Simulation summary

Calculations on a Mg dopant on a Sn site in cassiterite (SnO₂) (charge 0, spin 1, about C2v symmetry, nucleus: Sn with 6 O at 2.01 to 2.15 Å, 2.15 Å from the atom with the most spin, mean of 2 alike) with r²SCAN on HSE06 geometries (remark: the isotropic part lacks core polarization) yield an isotropic ¹¹⁹Sn hyperfine coupling a of 78.4 MHz and an axial ¹¹⁹Sn hyperfine coupling b (A∥ = a + 2b) of 2.71 MHz.
With ωB97M-V//ωB97X-D3(BJ), we obtain for gaseous Cu(NMe2)2 (name: bis(dimethylamido)copper) (remark: not checked against measurements; the double hybrid and the other functionals disagree) a vertical electron affinity of 1.32 eV and an adiabatic electron affinity of 1.63 eV.
With RPBE on rescaled PBEsol geometries, we obtain for the Al-ended (100) surface of NiAl in Pm-3m (unreconstructed) (remark: not checked against measurements) a work function of 3.91 eV.
Calculations on the reaction HCl* → Cl* + H* on N-terminated ε-TaN(10-11) with harmonic transition-state theory on RPBE//rev-vdW-DF2 (remark: no saddle, as the path falls straight to the products; a reactant or product has no intact minimum) yield a log10 of the backward rate constant in s⁻¹ (300 °C, per site at unit coverages) of -8.5.
Calculations on a Zn atom (with a share of the trapped electrons; neighbours O at 2.01, 2.01 and 2.06 Å; nearest metal Ga at 2.51 Å; 1.76 Å from the defect) at an O vacancy (charge 0; the missing O was bonded to 1 In, 2 Ga and 1 Zn; nearest metals Ga at 1.7 Å, Zn at 1.8 Å, In at 2.4 Å, Ga at 2.5 Å and Ga at 3.4 Å) in amorphous InGaZnO4 of low density (5.53 g/cm³) with r²SCAN ΔSCF (remark: not checked against measurements; a learned potential made the glass) yield a core-level Zn 2p binding-energy shift (relative to its element's mean in the defect-free film) of -0.16 eV.
With DFT (PBEsol), we obtain for Ni at an interstitial site in 4H-SiC (4H polytype, neutral) (remark: from a small supercell, whose images affect the defect strongly) a distance from Ni to C (the 3 nearest C) of 1.97 Å, a stretching force constant between Ni and C (the 3 nearest C) of 9.5 eV/Å², a distance from Ni to C (the 4th nearest C) of 1.99 Å, a stretching force constant between Ni and C (the 4th nearest C) of 8.9 eV/Å², a distance from Ni to Si (the 6 nearest Si) of 2.26 Å and a stretching force constant between Ni and Si (the 6 nearest Si) of 4.8 eV/Å².
Calculations on polar orthorhombic (Pca21) ZrO2 with Y on 12.5% of the cation sites, Ce on 6.25% of the cation sites and compensating vacancies on 3.12% of the O sites (stress-free, one quasi-random Zr26Y4Ce2O62 cell, single domain, axis 1 the long one and 3 along the polarization as counted from fluorite) with r²SCAN+rVV10 (remark: the polar phase is strongly distorted) yield a clamped-ion piezoelectric constant e33 of 0.41 C/m², an internal-strain part of the piezoelectric constant e33 of -0.78 C/m² and a clamped-ion elastic constant C33 of 415 GPa.
Calculations on CH₃CHC on the (110) surface of molybdenum with rev-vdW-DF2 (remark: some starts fell apart, so it may be short-lived) yield a net Bader charge on the adsorbate of -1.07 e, a work function change on adsorption (one adsorbate per 1.12 nm²) of -0.27 eV and a highest harmonic wavenumber of the adsorbate of 3015 cm-1.
With ωB97M-V//ωB97X-D3(BJ), we obtain for gaseous ZnCl(SMe2) (name: chloro(dimethyl sulfide)zinc) (remark: not checked against measurements) an adiabatic ionization energy of 5.95 eV.
Calculations on orthorhombic CuSe (r2SCAN structure, axes a < b < c) with r²SCAN + Boltzmann transport with a constant mean free path (remark: this method missed its lab check; so anisotropic that a polycrystal's value can lie far from the mean) yield an apparent carrier density from the size of the mean Hall coefficient at 295 K of 1.10 ×10²² cm⁻³ and a Hall mobility at 295 K per nm of mean free path of 2.32 cm²/(V s).
With RPBE//rev-vdW-DF2, we obtain for the reaction Ni(Me-amd)2(g) + 5 AlH3(N(CH3)3)(g) → NiAl3(s) + 2 AlH2(Me-amd)(g) + 5 N(CH3)3(g) + 11/2 H2(g) (Me-amd: N,N'-dimethylacetamidinate) (remark: this method missed its lab check, putting depositions too far uphill) an electronic reaction energy of -4.74 eV, a reaction free energy with each gas at 1 bar (200 °C) of -8.96 eV, a reaction free energy with each gas at 1 bar (300 °C) of -9.77 eV and a reaction free energy with each gas at 1 bar (400 °C) of -10.59 eV.
With ωB97M-V//ωB97X-D3(BJ), we obtain for the gas-phase dissociative ionization e⁻ + Hf(NMe2)(OH) → Hf(OH)⁺ + NMe2 + 2 e⁻ (remark: not checked against measurements; spin-contaminated) a thermochemical threshold energy at 0 K of 10.27 eV.
Calculations on an O atom (bonded to 2 Si at 1.69 Å and 1 Zr at 2.37 Å; 0.5 Å into the amorphous SiO2 from the interface) in a stack of m-ZrO₂(001) on a-SiO₂ with HSE06 hybrid DFT (remark: one small model of the interface) yield an intrinsic-atomic-orbital (IAO) charge of O (ground state) of -0.90 e.
With PBE0-D3(BJ) on r²SCAN+rVV10 geometries, we obtain for the reaction P-O + HF → P-F + H-O of one molecule with one P-O bond in phosphosilicate glass with one P to eight Si (modelled as Si32P4O74) (at one 1.58 Å bond picked for a low transition state, with the attacked P bonded to 4 O, and the leaving O to 1 P and 1 Si at an angle of 137° to the bond) (remark: the glass is a bond-switching model) a calculated gap of the cell at Γ (before the molecule comes) of 7.93 eV, a calculated gap of the cell at Γ (with the molecule beside it, before it reacts) of 7.89 eV and a calculated gap of the cell at Γ (in the product) of 7.97 eV.
With r²SCAN + SOC, we obtain for YGa₆ in P4/nbm, No. 125 (r2SCAN structure) a ballistic conductance per area (across the (001) plane) of 0.198 ×10¹⁵ S/m², a ballistic conductance per area (across the (100) plane) of 0.307 ×10¹⁵ S/m², a ballistic conductance per area (across the (110) plane) of 0.352 ×10¹⁵ S/m², a ballistic conductance per area (across the (101) plane) of 0.277 ×10¹⁵ S/m² and a ballistic conductance per area (across the (111) plane) of 0.317 ×10¹⁵ S/m².
With HSE06 hybrid DFT, we obtain for Mg₂Au in Pnma, No. 62 (r2SCAN structure, axes b < a < c) a ballistic conductance per area (across the (111) plane) of 0.720 ×10¹⁵ S/m².